Simulation summary

r²SCAN gives Ge substituting for Sb in Cu4InSb (F-43m) (1 in 4) (remark: doubtful) a substitutional energy of 0.0 eV.
PET-OMat-S+D3(BJ) (machine-learned potential) predicts that Sb_Se (site 2 of 4) in orthorhombic InGa3Se4 (Pmm2, #25) (substitution level 1/16) has a substitutional energy of 1.8 eV.
PET-OMat-S (machine-learned potential) predicts that W substituting for V in VCrB2 (Amm2) (1 in 7) has a substitutional energy of 1.0 eV.
GGA-PBEsol gives Pb substituting for Bi in BaPd4BiP2 (P4/mmm) (1 in 4) a substitutional energy of 0.0 eV.
HSE predicts that Yb_Y (site 1 of 2) in tetragonal YSi3 (I4/mmm, #139) (substitution level 1/8) has a substitutional energy of 0.6 eV.
PET-OMat-S (machine-learned potential) predicts that Ga_In (6-fold site) in trigonal Ni2Ag2In5Bi (P3m1, #156) (substitution level 1/15) has a substitutional energy of -0.2 eV.
r2SCAN+rVV10 gives Nb_Mo in tetragonal Bi2MoO6 (P42/mnm, #136) (substitution level 1/4) a substitutional energy of -1.7 eV.
HSE predicts that Zn_In in hexagonal Ti4InSnC2 (P-6m2, #187) (substitution level 1/4) (remark: doubtful: it includes the strain energy of another functional's geometry) has a substitutional energy of 0.3 eV.
r2SCAN+rVV10 gives S_O (site 1 of 4) in orthorhombic La3GaO6 (Cmc21, #36) (substitution level 1/24) a substitutional energy of 2.7 eV.
SG4 gives Sb substituting for Se in SnZnSeTe (Cm) (1 in 9) (remark: doubtful: it includes the strain energy of another functional's geometry) a substitutional energy of 1.2 eV.
r2SCAN+SOC predicts that Rb_Ba in hexagonal BaPt3Cu2 (P6/mmm, #191) (substitution level 1/6) (remark: doubtful) has a substitutional energy of 2.6 eV.
MACE-MPA-0 (machine-learned potential) gives Ni_Nb in hexagonal NbAu2 (P6/mmm, #191) (substitution level 1/9) a substitutional energy of 1.7 eV.
GGA-PBEsol gives Cd_Zn in orthorhombic Mg3ZnO4 (Imm2, #44) (substitution level 1/4) a substitutional energy of 1.3 eV.
HSE predicts that Ga substituting for In in InS (Pnnm) (1 in 16) (remark: doubtful: it includes the strain energy of another functional's geometry) has a substitutional energy of 0.0 eV.
r²SCAN predicts that Cu_Rh in cubic RhInBi (F-43m, #216) (substitution level 1/8) (remark: doubtful) has a substitutional energy of 0.8 eV.
HSE gives Cd_Cu in monoclinic Hf6PdCu (C2/m, #12) (substitution level 1/4) a substitutional energy of 0.3 eV.
r2SCAN-L gives Sb_Sn (next to 2 S and 4 Se) in monoclinic HfSnSSe3 (P2/m, #10) (substitution level 1/4) (remark: doubtful: it includes the strain energy of another functional's geometry) a substitutional energy of 0.6 eV.
r²SCAN predicts that As_C (site 1 of 6) in trigonal Nb2WSi3C6 (P3m1, #156) (substitution level 1/24) has a substitutional energy of 2.1 eV.
r²SCAN predicts that Zr_Ti (site 2 of 3) in trigonal Ti3WAl2C2 (P3m1, #156) (substitution level 1/12) has a substitutional energy of 0.5 eV.
r²SCAN predicts that Na_Mo in tetragonal VMoO5 (P4/n, #85) (substitution level 1/4) (remark: doubtful: it includes the strain energy of another functional's geometry) has a substitutional energy of 4.5 eV.
PET-MAD-S 1.6 (machine-learned potential) predicts that Lu substituting for La in LaGa2Al2 (I4/mmm) (1 in 9) has a substitutional energy of 1.3 eV.
BEEF-vdW predicts that Ti_Zr in trigonal Sc2ZrN3 (P-3m1, #164) (substitution level 1/4) has a substitutional energy of 0.4 eV.
HSE predicts that Si_In in orthorhombic CuHg2InS4 (Pmn21, #31) (substitution level 1/4) (remark: doubtful: it includes the strain energy of another functional's geometry) has a substitutional energy of 1.3 eV.
GGA-PBEsol gives Ga_Cd (site 1 of 2) in monoclinic CdZnS2 (Cm, #8) (substitution level 1/8) a substitutional energy of 1.0 eV.